First-principles data

PBEsol gives the (100) surface of tetragonal Ag₂BBaSe₄ (I4̄2m) (17.0 Å thin film) a work function of 5.1 eV.